[PBEsol+D3] 3C-silicon carbide [F-43m, cubic], (110) slab, H-capped slab of thickness 15.4 Å: calculated minimum direct band gap = 1.620 eV [experimental value: bulk SiC (cubic, F-43m): smallest direct gap 6.0 eV (300 K)]
[PBEsol] Ti2AlC MAX phase, point defect Mn_Ti, 1 in every 16 substituted: density of electronic states g(E) within roughly 0.4 eV on either side of the Fermi level = 0.452 states/eV per atom, spin polarisation in the vicinity of the Fermi level = 5.64 %, total magnetic moment per cell = 1.153 μB, largest atomic spin magnetic moment = 0.981 μB
[PBEsol] ordered Hf0.5Ti0.5O2 [P21/m, monoclinic], (010) slab, slab thickness = 3.8 Å: mean nearest-neighbour distance = 1.851 Å, vertical distance between the film's topmost and bottommost nuclei = 2.428 Å, shortest nearest-neighbor distance = 1.801 Å
[PBEsol] Ge2BiSb3Te8 [P1], Mg substituting for Sb (next to 3 Sb and 3 Te), 1 in 6: calculated gap between the highest occupied and lowest unoccupied levels = 0.000 eV